When AlNaGe2Se2(0001) surface (space group R3m, No. 160) is calculated with r²SCAN+rVV10, the surface energy is 0.20 J/m2.